Computed values

We ran r2SCAN on C11b Cr2Al (space group I4/mmm) (at 2 GPa) and found that its volumetric strain is -0.978 %.

We ran r2SCAN on Au₃Cu₄Si (space group P4/mmm) (at 3 GPa) and found that its volumetric strain is -1.872 %.

When HfPt₂S₂Se₄ (space group P3m1) (at 1 GPa) is calculated with HSE06+D3, the volumetric strain is -3.782 %.

We ran r2SCAN on Ge5Si5C4 (space group R3m) (at 4 GPa) and found that its volumetric strain is -4.070 %.

We ran r2SCAN on GeSb₂Se₂Te₂ (space group R3̄m) (at 1 GPa) and found that its volumetric strain is -1.758 %.

When W₃S₂Se₂Te₂ (space group P3m1) (at 1 GPa) is calculated with HSE06+D3, the volumetric strain is -2.508 %.

When W3MoO12 (space group I4mm) (at 9 GPa) is calculated with HSE06, the volumetric strain is -5.006 %.

We ran HSE06 on Sr₂BiSbO₆ (space group R3̄) (at 4 GPa) and found that its volumetric strain is -2.800 %.